Task: estimate the rev-vdW-DF2 result for W₄S₄TeSe₃ (Cm).
Answer: energy of mixing from WSSe and WSTe in the P-6m2 structure 1.016 meV/atom